Computed values

compound, case, method, remark, transition-state energy (relative to the separated reactants) [eV], activation barrier (from the adsorbed state) [eV]
"amorphous SiO₂ with a methylated surface, used as a model of SiOCH, having 2.8 Si-CH₃ and 1.4 OH per square nanometer", "reaction [C4H12NSi]* + RuCpEt(CO)2 → [C4H12NSi]Ru(C5H5)Et(CO)* + CO (RuCpEt(CO)2 = dicarbonyl(cyclopentadienyl)(ethyl)ruthenium) at a full inhibitor layer of bis(dimethylamino)dimethylsilane (bound by SiMe2(NMe2)2 + H* → SiC4H12N* + C2H7N; 0.7 per nm²), surface cell area 1.45 nm²", optB88-vdW//r²SCAN+rVV10, "not checked against measurements; from a constrained structure, not a true saddle; one patch of a glass that a learned potential made; the slab may have a lower form", 1.66, 2.54